Simulation summary

Task: estimate the r2SCAN with semicore states result for an In atom (bonded to 6 O at 2.12 to 2.31 Å) in amorphous In-Ga oxide (In:Ga = 3:1) (defect-free, quenched sample 1) (remark: such values missed their lab check, which had only other elements; a learned potential made the glass).
Answer: QCC C_Q for In-115 -120 MHz

Q: What does r2SCAN+rVV10 give for SiH3(NiPr2)/fluorinated m-HfO2(-111) (18.3 F nm⁻²) (molecularly adsorbed at 0.76 per nm²) (remark: the surface is metastable, as it has a lower form; a bond of the surface opens)?
A: The E_def(surface) is 0.32 eV, the adsorbate distortion energy is 0.13 eV, the E_int between the deformed adsorbate and surface is -1.36 eV and the E_ads,nl (nonlocal dispersion part of the adsorption energy) is -0.48 eV.

Task: estimate the RPBE result for a 6-atom Pd cluster on bare TiN(100) (unreacted with the surface) (remark: the same calculation in r2SCAN+rVV10 missed its lab check; a larger cell may hold a lower, longer shape).
Answer: energy of the heaped or upright form less the flat-lying form -0.27 eV

Q: What does transition-state theory on PBE0-D3(BJ) give for the gas-phase reaction AsCl3 + HF → AsFCl2 + HCl (remark: not checked against measurements; the barrier from the reactants' complex may be much higher)?
A: The log10 of the pseudo-first-order rate constant in s⁻¹ at 100 Pa of co-reactant and 200 °C is -7.5, the log10 of the pseudo-first-order rate constant in s⁻¹ at 100 Pa of co-reactant and 300 °C is -5.6 and the log10 of the pseudo-first-order rate constant in s⁻¹ at 100 Pa of co-reactant and 400 °C is -4.3.